Calculated properties

| compound | space group | system | method | remark | result |
|---|---|---|---|---|---|
| TiN | Fm-3m | Al migration by the vacancy mechanism, on Ti's site, paired with a vacancy of Ti | RPBE on r²SCAN geometries | not checked against measurements; activation energies built on it missed their lab check | activation energy for migration in three dimensions 3.47 eV; highest saddle-point energy for solute jumps, relative to the most stable solute–vacancy pair 2.22 eV |
| zinc-blende GaP | F-43m | Ge migration by the vacancy mechanism, path: the lowest for long-range travel, on Ga's site, paired with a vacancy of Ga, charge -2 | PBEsol | not checked against measurements | migration barrier 2.04 eV; migration volume ΔVm = ∂Em/∂P 0.7 Å3; minimum ∂Em/∂ε_biax over orientations, (001) plane, tensile strain positive -51 meV/%; biaxial strain sensitivity of the activation energy for migration, (001) plane, tension positive, signed maximum over orientations 90 meV/%; smallest signed change in migration barrier per unit tensile strain over all orientations, uniaxial stress along [110] -34 meV/%; highest change in migration barrier per unit tensile strain over all orientations, uniaxial stress along [110] 59 meV/% |
| molybdenum monocarbide | P-6m2 | Co diffusing interstitially | optB86b-vdW on r²SCAN geometries | not checked against measurements | barrier to migration parallel to the (001) plane 2.01 eV; Em (3D), upper bound 4.16 eV; solution energy at the highest saddle point, relative to bulk Co 7.09 eV |
| diffusion of the Ti vacancy along the coincidence interface of C54 TiSi2(001) with bcc Ta(110) | - | matched at 6:15 surface cells, rotated by 10.7°, Ta strained by 1.6% and 0.2%, with a the shortest axis and c the longest | PBEsol | the same calculation in r2SCAN missed its lab check; an idealized interface; may depend on the cell's width | migration energy barrier in the [110] direction 2.60 eV; activation energy for in-plane migration normal to [110] 2.60 eV; lowest-direction migration energy relative to bulk -1.24 eV; migration barrier in the easiest direction minus the bulk's, plus the segregation energy -3.54 eV |
| diffusion of the Co self-interstitial along the Σ9 (221)[1-10] symmetric tilt grain boundary in fluorite CoSi2 | - | - | r2SCAN | not checked against measurements | migration energy barrier in the [1-10] direction 1.79 eV; migration energy barrier in the [11-4] direction 2.09 eV; lowest-direction migration energy relative to bulk -0.91 eV; migration barrier in the easiest direction minus the bulk's, plus the segregation energy -0.92 eV |
| Al adatom on Al/Ti-terminated L10 TiAl(101) | - | bulk-terminated surface | PBEsol | the same calculation in r2SCAN missed its lab check on pure metals' adatoms; may include the magnetism of the slab's underside; uses lower magnetic states in which it wasn't relaxed | activation energy for migration along [010] 0.02 eV; effective diffusion barrier along [010], formation energy plus migration barrier, stoichiometric crystal at 300 °C 1.12 eV; migration energy perpendicular to [010] 0.20 eV; E_f + Em, diffusion ⊥ [010], stoichiometric, 300 °C 1.31 eV |
| β-gallium sesquioxide | C2/m | Br diffusing interstitially, path: the lowest for long-range travel along one line, charge +1 | r2SCAN | not checked against measurements | migration barrier 0.12 eV; migration volume ΔVm = ∂Em/∂P -2.4 Å3; biaxial strain sensitivity of the activation energy for migration, (001) plane, tension positive 36 meV/%; strain derivative of the migration barrier for uniaxial stress along [100] (tensile strain positive) -72 meV/% |
| Au | Fm-3m | N migration by the interstitial mechanism, path: the lowest for long-range travel | RPBE | - | migration barrier 0.62 eV |
| Al2Ca | Fd-3m | Ca_i defect | PBEsol | the same calculation in r2SCAN missed its lab check on diffusion in compounds; its lowest form is Ca on Al's site plus Al interstitial; a lower path may exist | migration barrier 0.77 eV; Ea of diffusion including the defect formation energy, stoichiometric compound at 300 °C 4.70 eV; migration barrier Em (reference: lowest metastable intermediate on the minimum-energy path) 0.05 eV |
| zinc monoxide | - | N diffusing interstitially, path: the lowest for long-range travel, charge +1 | r2SCAN | not checked against measurements | migration barrier 2.77 eV |
| alpha-aluminum(III) oxide | R-3c | Ag diffusing interstitially, path: the lowest for long-range travel within one plane, charge +1 | HSE06 | not checked against measurements | migration barrier 1.56 eV |
| the Lu vacancy on Al/Lu-terminated C15 Al2Lu(110) | - | ideal cut, lowest-energy termination | PBEsol | the same calculation in r2SCAN missed its lab check on pure metals' adatoms; this ideal face wouldn't be stable in equilibrium | activation energy for migration along [-110] 0.95 eV; effective diffusion barrier along [-110], formation energy plus migration barrier, stoichiometric crystal at 300 °C 1.49 eV |
| Ti2AlN | P63/mmc | Cu diffusing interstitially | HSE06 on r²SCAN geometries | not checked against measurements; a hybrid on so coarse a k-mesh is unreliable in a metal | barrier to migration parallel to the (001) plane 0.58 eV |
| 4H-carborundum | - | Si-vacancy-assisted migration of Si-site Al, path: the lowest for long-range travel within one plane, charge -1 | HSE06 | the pair may not be bound; not checked against measurements | migration barrier 5.39 eV |
| tungsten silicide | I4/mmm | Mo diffusing interstitially | RPBE on r²SCAN geometries | not checked against measurements | barrier to migration parallel to the (001) plane 1.38 eV; Em (3D), upper bound 2.28 eV |
| metallic silver | - | Ag-vacancy-assisted migration of Ag-site Au, path: the lowest for long-range travel | PBEsol | - | migration barrier 0.83 eV |